{"formula": "amorphous InGaZnO4", "case": "Ga atom (bonded to 4 O; 3.29 Å from the defect) at interstitial H (charge -1; as H on metal; nearest metals Zn at 1.6 Å, In at 2.1 Å, Zn at 2.8 Å, In at 3.0 Å and Ga at 3.3 Å)", "xc": "r²SCAN", "remark": "not checked against measurements; a learned potential made the glass; usually not the lowest form at this charge; without the cell's charged background, about 0.2 eV higher per unit of positive charge; with the core hole its sign may differ", "ΔEB(Ga 1s, initial state) with respect to the pristine-film Ga average [eV]": -0.17, "change in the atom's initial-state Ga 1s binding energy on introducing the defect [eV]": -0.03}